{"formula": "P dopant at the fcc-Cu Σ17[001](410) STGB", "case": "one solute atom per 0.79 nm²", "xc": "r²SCAN", "remark": "this method missed its lab check", "segregation energy at the preferred site with respect to the substitutional position in bulk Cu (negative = exothermic) [eV]": -0.79}
{"formula": "clean TiN(100) surface", "case": "C atom (bonded to 3 H and N; one of 6 alike) of intact adsorbed HfCp(NMe2)3, coverage 0.86 per nm²", "xc": "r2SCAN ΔSCF on r2SCAN+rVV10 geometries", "remark": "its lab check passed, but had no case like this; the hole is probably overscreened in this small cell", "C 1s binding energy (referenced to the Fermi level, calibrated to one measured line) [eV]": 286.35}
{"formula": "the reaction Mo((CH3)3CN)2Cl2(g) + 1/2 O2(g) → Mo(s) + 2 CH3C(CH3)NH(g) + 1/2 C2H4(g) + CO(g) + 2 HCl(g)", "xc": "optB88-vdW//rev-vdW-DF2", "remark": "this method missed its lab check, putting depositions too far uphill", "ΔE_elec of reaction [eV]": 2.59, "Gibbs free energy of reaction at 200 °C and 1 bar partial pressure of each gas [eV]": -0.78, "Gibbs free energy of reaction at 300 °C and 1 bar partial pressure of each gas [eV]": -1.40, "Gibbs free energy of reaction at 400 °C and 1 bar partial pressure of each gas [eV]": -2.02}
{"formula": "pristine Ru(0001)", "case": "C atom (bonded to O and 2 C, and to Ru of the surface; C-O 1.39 Å, C-C 1.47 to 1.52 Å, C-surface Ru 2.19 Å) of intact adsorbed hexafluoroacetylacetone (enol), coverage 0.99 per nm²", "xc": "r2SCAN ΔSCF on r2SCAN+rVV10 geometries", "remark": "not checked against measurements", "core-level C 1s binding-energy shift (relative to C bonded to O and 2 C in gaseous Hhfac, 1.23, 1.43 and 1.54 Å from its heavy neighbours, after adding the adsorbate-free surface's work function) [eV]": -4.19, "initial-state part of the C 1s shift (relative to C bonded to O and 2 C in gaseous Hhfac, 1.23, 1.43 and 1.54 Å from its heavy neighbours, after adding the adsorbate-free surface's work function) [eV]": -0.97, "final-state (screening) part of the C 1s shift (relative to C bonded to O and 2 C in gaseous Hhfac, 1.23, 1.43 and 1.54 Å from its heavy neighbours, after adding the adsorbate-free surface's work function) [eV]": -3.22}
{"formula": "gaseous CuF(dmap)", "case": "name: (1-dimethylamino-2-propoxo)fluorocopper", "xc": "B2GP-PLYP-D3(BJ)//ωB97X-D3(BJ)", "remark": "not checked against measurements; a ground state's spin is unsure; the ion is at best metastable", "adiabatic ionization potential [eV]": 8.74}
{"formula": "silicon (100) surface in the 2×1 reconstruction with one hydrogen atom at each end of every dimer", "case": "etch step (*Si)2(*SiH)Si(OH) + H2O(g) → (*Si)(*SiH)Si(OH)2 + *SiH (H2O breaking the Si-Si back bond), 1.18 nm² cell", "xc": "r2SCAN+rVV10", "product Si-O bond length (new bond) [angstrom]": 1.66, "product Si-H bond length (new bond) [angstrom]": 1.49}
{"formula": "TiCl4 adsorbed on amorphous Al2O3 with 7.2 F per nm²", "case": "coverage 0.90 per nm², intact", "xc": "RPA@PBEsol//r2SCAN+rVV10", "remark": "not checked against measurements; partly dissociated, with a bond stretched by over 18%; one small patch, and a learned potential made the glass; the surface is metastable, as it has a lower form; a bond of the surface opens", "Ead (negative values indicate attraction to the surface) [eV]": -1.34}
{"formula": "gas-phase reaction SiH2I2 + HCl → SiH2ClI + HI", "xc": "ωB97M-V//ωB97X-D3(BJ)", "remark": "this method missed its lab check on activation energies", "ΔH‡(298 K) relative to separated reactants on the singlet surface [kJ/mol]": 140.7}